First-principles data

Ir₂SnS₅ (P2/m, #10) was studied in r2SCAN+rVV10, where its per-atom electron population of the occupied Sn(5s) states equals 1.3, its occupied Sn 5s band center relative to the valence band maximum equals -7.53 eV, its per-atom electron population of the occupied Sn(5p) states equals 2.1, its per-atom electron population of the occupied Ir(5d) states equals 7.6, its occupied Ir 5d band center relative to the valence band maximum equals -3.23 eV and its per-atom electron population of the occupied S(3p) states equals 4.4. InScY₂ (P4/mmm, #123) was studied in DFT (r2SCAN), where its heat of formation equals -0.33 eV atom⁻¹.